When Hf2WTiSi4 [Pmm2] is calculated with GGA-PBEsol, the electronic DOS in a window of about ±0.2 eV centered on the Fermi energy is 0.552 states/eV per atom, the modulus of rigidity (Hill average) is 69.81 GPa, the E_Hill is 182.0 GPa, the VRH Poisson's ratio is 0.304, the isotropic aggregate VP is 5.216 km s⁻¹ and the transverse acoustic velocity vT in polycrystalline form is 2.769 km s⁻¹.
We ran GGA-PBEsol on PdB [Cmcm] and found that its electronic DOS in a window of about ±0.2 eV centered on the Fermi energy is 0.331 states/eV per atom, its Fermi-surface average of vF is 5.565 10⁵ m/s, its modulus of rigidity (Hill average) is 70.41 GPa, its E_Hill is 192.5 GPa, its VRH Poisson's ratio is 0.367 and its isotropic aggregate VP is 5.910 km s⁻¹.